DFT results

According to HSE06, NASICON-type sodium zirconium phosphate (ISPIN = 1) has a ΔH<sub>f</sub> of -2.87 eV atom⁻¹.